Calculated properties

Formula & Space group & Case & Functional & Remark & Formation energy from the elements [eV atom⁻¹] \\
\hline
MnCo3 & P4/mmm & - & PET-OMat-S (machine-learned potential) & - & 0.0 \\
Cu3Mn & Pmmm & - & MACE-MPA-0 (machine-learned potential) & not the ground state & 0.1 \\
ordered WS$_{1.25}$Se$_{0.75}$ & Pm, No. 6 & Pm order with 25% unlike pairs & LDA & doubtful: it includes the strain energy of another functional's geometry & -0.9 \\
ErNiSi & Pnma, No. 62 & - & PBE & - & -0.8 \\
BiGaInSb & R3m, No. 160 & - & PBE & doubtful: it includes the strain energy of another functional's geometry & 0.0 \\
ordered Mg$_{0.5}$Hg$_{1.5}$SnSe$_4$ & C2, No. 5 & - & PBE & - & -0.4 \\
S$_2$SeSn$_3$ & I4/mmm, No. 139 & - & LDA & - & -0.4 \\
CuNi$_2$O$_3$ & C2/m, No. 12 & - & PBE & doubtful: it includes the strain energy of another functional's geometry & -0.7 \\
Mn2PtPd & Pmmm & - & PET-OMat-S (machine-learned potential) & doubtful: it relaxed to a cell whose proportions differ from the given one's by over 8% & -0.3 \\
Cd3S2Se & P3m1 & - & PBE & - & -0.7 \\
SiGe & P63/mmc & - & r2SCAN & - & 0.5 \\
Ga3Al3P5As & P3m1 & - & PBEsol & - & -0.5 \\
N$_3$Nb$_2$Ti & C2/m, No. 12 & - & PBEsol & - & -1.4 \\
ordered CuCd$_{0.5}$Zn$_{0.5}$O$_2$ & Pm, No. 6 & - & r2SCAN & - & -0.9 \\
AlGaMnS$_4$ & - & 2D sheet & SevenNet-0 (machine-learned potential) & - & -0.7 \\
CSiO4 & Imm2 & - & PBEsol & - & -1.8 \\